Computed values

Task: estimate the HSE06 hybrid DFT result for MnTiF6 [P-1] (-3% biaxial strain in the (010) plane, other dimensions held) (remark: doubtful).
Answer: orientationally averaged effective hole mass (harmonic average) 1.873 mₑ

Q: What does PBEsol+D3 give for C28H12F4N4O2S2 [P-1] (remark: doubtful: the gap is so narrow that the bands may be inverted)?
A: The orientationally averaged effective hole mass (harmonic average) is 2.148 mₑ.